Calculated properties

PBEsol on HSE06 geometries predicts that the vacancy–vacancy complex (VO–VO) in baddeleyite-type HfO2 (charge -1, spin 1/2, on the O site with 4 Hf at a mean 2.20 Å and the O site with 4 Hf at a mean 2.20 Å, about Ci symmetry, nucleus: Hf with 6 O at 2.04 to 2.26 Å, 3.32 Å from the atom with the most spin, mean of 2 alike) (remark: hardly checked against measurements for such a metal; the orbital term is left out, and may be large; the isotropic part lacks core polarization) has an isotropic hyperfine coupling constant of ¹⁷⁷Hf of -8.51 MHz and a ¹⁷⁷Hf anisotropic hyperfine parameter b (A∥ = a + 2b) of 3.12 MHz.